{"compound": "tetragonal (P42/nmc) HfO2:Y with Y at a cation-site fraction of 6.25% and compensating V_O at an O-site fraction of 1.56%", "system": "clamped to the polar phase's (111) plane at +3% biaxial strain, in its own lowest orientation, one quasi-random Hf30Y2O63 cell", "method": "DFT (r2SCAN)", "remark": "not checked against measurements; the tetragonal cell is distorted, and is tetragonal only on average", "smallest of the three pseudocubic lattice parameters [Å]": 5.126, "b_pc (a_pc ≤ b_pc ≤ c_pc) [Å]": 5.131, "long-axis lattice parameter of the pseudocubic cell [Å]": 5.254}
{"compound": "CH2CCH2 adsorbed on N-terminated ε-TaN(10-11)", "method": "rev-vdW-DF2", "change in zero-point vibrational energy (ZPVE) upon adsorption [eV]": 0.04, "net QTAIM charge on the adsorbate [e]": -1.35, "work function shift on adsorption at 1 adsorbate per 1.12 nm² [eV]": -0.01, "highest harmonic vibrational frequency of the adsorbate [cm^-1]": 3028}
{"compound": "Al(CH3CH(CH2)CH3)3(ads) on IrAl(110) terminated by a mixed Al/Ir layer", "method": "optB88-vdW//rev-vdW-DF2", "remark": "the same calculation in rev-vdW-DF2 missed its lab check on binding energies", "harmonic ΔG_ads at 200 °C, 10 Pa [eV]": -0.49, "harmonic ΔG_ads at 300 °C, 10 Pa [eV]": -0.17, "harmonic ΔG_ads at 400 °C, 10 Pa [eV]": 0.14}
{"compound": "SiMe4 adsorbed on amorphous HfO2 with 6.7 OH per nm²", "system": "coverage 0.84 per nm², intact", "method": "ωB97M-V//r²SCAN+rVV10", "remark": "not checked against measurements; one small patch, and a learned potential made the glass", "E_ads (negative for stable adsorption) [eV]": -0.72}
{"compound": "dissociation of adsorbed SiBrCl3 into SiBrCl2* and Cl* on Si-terminated TaSi2(10-12)", "method": "optB88-vdW//rev-vdW-DF2", "remark": "the same calculation in rev-vdW-DF2 missed its lab check", "reaction barrier measured from the adsorbed reactant [eV]": 0.51, "E_a,app (from the gas-phase reactant) [eV]": -0.05}
{"compound": "Pt5TlSi", "space_group": "P4/mmm, no. 123", "system": "r2SCAN structure", "method": "r²SCAN+SOC", "resistivity–mean free path product for transport along a, constant-λ approximation [×10⁻¹⁶ Ω m²]": 13.6, "c-axis ρ₀λ figure of merit in the constant-mean-free-path approximation [×10⁻¹⁶ Ω m²]": 22.9, "ρλ (constant λ, from direction-averaged σ) [×10⁻¹⁶ Ω m²]": 15.7}
{"compound": "gaseous GaMe2(CH2SiMe3)", "system": "name: dimethyl(trimethylsilylmethyl)gallium", "method": "binary-encounter-Bethe (BEB) theory on Hartree-Fock orbitals with an ωB97M-V threshold", "remark": "not checked against measurements", "ionization rate constant K_iz for Maxwellian electrons at T_e = 2 eV [m³/s]": 5e-16, "ionization rate constant K_iz for Maxwellian electrons at T_e = 3 eV [m³/s]": 4.2e-15, "ionization rate constant K_iz for Maxwellian electrons at T_e = 5 eV [m³/s]": 2.9e-14, "ionization rate constant K_iz for Maxwellian electrons at T_e = 10 eV [m³/s]": 1.6e-13}
{"compound": "4H-SiC", "system": "(O_i + B_Si) complex, 4H polytype, charge 0, spin 1/2, on the hexagonal site of Si, about C1 symmetry, nucleus: Si with 4 C at 1.82 to 1.89 Å, 1.82 Å from the atom with the most spin, mean of 2 alike", "method": "r²SCAN on HSE06 geometries", "Voronoi spin population of the atom [electrons]": 0.011}
{"compound": "third transition state in the aqueous cleavage of the Si-Si bond of SiF2-Si on an edge of a ten-atom cage cut from silicon and capped with H, as on a (100) face (a cluster model of silicon) by HF2⁻", "system": "3 further explicit waters, etchant at 1 mol/L, associative path; at this point: H transfer", "method": "ωB97M-V/SMD//B3LYP-D4", "IAO partial charge of the central Si [e]": 1.66, "partial charge on the leaving silicon from intrinsic atomic orbital analysis [e]": -0.14}
{"compound": "Cs–Pt pair (neutral atoms, isolated)", "system": "lowest electronic state found, classical scattering by the repulsive part of the potential, by centre-of-mass energy", "method": "scalar-relativistic r²SCAN", "remark": "not checked against measurements", "momentum-transport cross section for collisions at 100 eV [Å²]": 5.71, "momentum-transport cross section for collisions at 300 eV [Å²]": 3.85, "momentum-transport cross section for collisions at 1000 eV [Å²]": 2.27, "momentum-transport cross section for collisions at 3000 eV [Å²]": 1.28}
{"compound": "amorphous SiO2 with 4.1 OH per nm²", "system": "reaction O-H* + O-SiH2(NEt2)* → (O)2SiH2* + HNEt2 (later ligand exchange; following O-H* + SiH2(NEt2)2 → O-SiH2(NEt2)* + HNEt2; the grafted Si is bonded to one O of the surface), 1.45 nm² cell", "method": "transition-state theory on r²SCAN+rVV10", "remark": "this method missed its lab check on barriers; may be largely strain; one patch of a glass that a learned potential made", "log10[k(100 °C)/s⁻¹]": 5.5, "log10[k(200 °C)/s⁻¹]": 7.0, "log10[k(300 °C)/s⁻¹]": 7.9, "log10[k(400 °C)/s⁻¹]": 8.5}
{"compound": "La in place of Hf at the 180° domain wall on (010) in polar orthorhombic (Pca21) Hf0.5Zr0.5O2", "system": "with the tetragonal pattern kept and the polar layers in register, cations ordered in planes that alternate along c, charge -1, defect at (0, 0, 0) of the non-polar parent's cell, one defect per 53 Å² of wall", "method": "r²SCAN+rVV10", "remark": "not checked against measurements; the wall slides freely from some places; uncorrected for its images' field, which can attract the wall", "defect-to-DW binding energy (positive means attraction) [eV]": 0.184}
{"compound": "the reaction SiH4* + F* → SiH3* + HF* on Si-terminated Mo3Si(110)", "method": "optB88-vdW//rev-vdW-DF2", "remark": "not checked against measurements", "Δ_rE for separately adsorbed species [eV]": 1.30}
{"compound": "gas-phase dissociative electron attachment e⁻ + Hdmpd → (CH3)2CCHCCH2 + CH3⁻", "system": "parent molecule: 2,4-dimethyl-1,3-pentadiene", "method": "B2GP-PLYP-D3(BJ)//ωB97X-D3(BJ)", "remark": "not checked against measurements", "thermochemical threshold at 0 K [eV]": 3.70}
{"compound": "defect complex of Hf_Ga and H near the interface of amorphous HfO2 on amorphous InGaZnO4", "system": "2.9 Å into the amorphous InGaZnO4 from interface 1", "method": "DFT (r2SCAN)", "remark": "one site in one model; not checked against measurements", "passivation energy with respect to molecular H2 for E_F at midgap of amorphous InGaZnO4 (exothermic < 0) [eV]": -1.34}
{"compound": "amorphous In-Ga-Zn oxide (In:Ga:Zn = 3:1:2)", "system": "O atom (bonded to 1 In, 1 Ga and 1 Zn; 3.92 Å from the defect) at interstitial H (charge -1; as a hydroxyl; nearest metals In at 2.6 Å, In at 2.7 Å, In at 3.0 Å, In at 3.0 Å and In at 3.1 Å)", "method": "DFT (r2SCAN)", "remark": "such values missed their lab check; a learned potential made the glass; the structure isn't a minimum in HSE06; it may ionize in a larger cell; metals trap two of the electrons, and in HSE06 such forms are almost never as stable as charge +1; includes a lasting rearrangement of the glass", "¹⁷O quadrupolar coupling constant C_Q [MHz]": 5.90, "asymmetry parameter of the nuclear quadrupole interaction": 0.44}
{"compound": "O vacancy in a stack of orthorhombic Hf0.5Zr0.5O2 between TiN(111) electrodes", "system": "6.8 Å from the electrode's outer plane at interface 1, in the orthorhombic Hf0.5Zr0.5O2, at a site bonded to 1 Hf + 2 Zr, 6.3×10¹³ per cm²", "method": "LAK", "remark": "one site in one model; far spins add noise; not checked against measurements", "ΔE_f at the gate-electrode Fermi level, O2 molecules as reference [eV]": 6.50, "energy to transfer this site's O into an inner interstitial site of the electrode (negative if energetically favourable) [eV]": 8.01, "scavenging energy for moving this site's O into an existing N vacancy in the electrode (negative = favourable) [eV]": 1.74, "segregation energy of this site's O to the nearer interface (negative = segregation favored) [eV]": 0.67}
{"compound": "Ru-decorated Σ5 (210)[001] symmetric tilt grain boundary in bcc Mo", "system": "1.13 solute atoms per nm²", "method": "DFT (r2SCAN)", "remark": "this method missed its lab check", "most negative segregation energy among the sites, from the most stable site in bulk Mo (negative = attractive) [eV]": -0.97}
{"compound": "amorphous In-Zn oxide (In:Zn = 1:1)", "system": "Zn atom (bonded to 4 O at 1.98 to 2.16 Å), defect-free, quenched sample 3", "method": "HSE06 on r²SCAN geometries", "remark": "such values missed their lab check; a learned potential made the glass", "⁶⁷Zn quadrupolar coupling constant C_Q [MHz]": 13.6}
{"compound": "gaseous SnH3I", "system": "name: trihydridoiodotin", "method": "r²SCAN-D4//ωB97X-D3(BJ)", "remark": "not checked against measurements", "vertical ionization energy [eV]": 9.40, "IE_ad [eV]": 9.14, "EA_ad [eV]": 1.07}
{"compound": "lone Cu ad-atom directly on InAs(110), with no layer in between", "method": "transition-state theory on HSE06//r²SCAN+rVV10 with r²SCAN+rVV10's prefactor", "remark": "the same calculation in r2SCAN+rVV10 missed its lab check on barriers; the adatom is metastable, as it's lower once it enters or rearranges the surface", "Γ_hop per path in the second easiest direction at 25 °C [s⁻¹]": 0.89, "Γ_hop per path in the second easiest direction at 100 °C [s⁻¹]": 270, "Γ_hop per path in the second easiest direction at 250 °C [s⁻¹]": 170000, "Γ_hop per path in the second easiest direction at 400 °C [s⁻¹]": 6.4e+06}
{"compound": "gaseous Si(SiH3)F", "system": "name: fluoro(silyl)silicon", "method": "PBE0-D3(BJ)//ωB97X-D3(BJ)", "vertical ionization energy [eV]": 8.50, "IE_ad [eV]": 8.12}
{"compound": "Te-substituted InP (F-43m, P-site dopant fraction 6.25%, dopant concentration 1.2×10²¹ cm⁻³)", "system": "periodic array of neutral dopants, at the undoped r2SCAN+rVV10 lattice, no spin-orbit coupling", "method": "LAK on r²SCAN geometries", "remark": "not checked against measurements", "VBM shift upon doping, with host-core alignment [eV]": -0.071, "retained spectral weight at the valence band maximum (VBM) [%]": 99, "Te character of the VBM [%]": 5.9, "ΔE_CBM (doped minus undoped, host cores aligned) [eV]": -0.050, "CBM spectral weight [%]": 92, "CBM weight on Te [%]": 1.3}
{"compound": "Mg/Zr co-doped zinc-blende GaN (16.7% Mg and 16.7% Zr, as fractions of cation sites)", "system": "stress-free, one quasi-random Ga32Mg8Zr8N48 cell", "method": "DFT (LDA)", "remark": "not checked against measurements", "cell parameter a [Å]": 4.569}